compound  symmetry  system  functional  result
ScIn(PO4)2  #119  (310) surface plane  r²SCAN  surface formation energy 0.88 J m-2
NiPdSi2  #11  -  r²SCAN  crystallographic density D_x 6.86 g cm⁻³; energy above the convex hull of competing phases 38 meV/atom; E_coh per atom 4.99 eV atom⁻¹; N(E_F) 0.32 per eV per atom
Ba2Bi  #139  -  r2SCAN+rVV10  V/N 44.3 Å³/atom
Ac2NTe  P4/nmm  -  r²SCAN  calculated band gap 0.00 eV